Calculated properties

zinc-blende CSi, Ga at the C position, 1×10²⁰ cm⁻³ of defects in the -1 charge state, neglecting phonon-carrier scattering / PBEsol (partly with r2SCAN force constants) + T-matrix and Boltzmann transport (remark: the same calculation in r2SCAN missed its lab check on dopants that give free carriers; the defect's scattering is probably a little low) / mean phonon-defect scattering rate (2 THz) 0.68 ns⁻¹ / mean phonon-defect scattering rate (3 THz) 7.0 ns⁻¹ / mean phonon-defect scattering rate (4 THz) 140 ns⁻¹ / mean phonon-defect scattering rate (6 THz) 100 ns⁻¹ / mean phonon-defect scattering rate (8 THz) 140 ns⁻¹ / mean phonon-defect scattering rate (12 THz) 120 ns⁻¹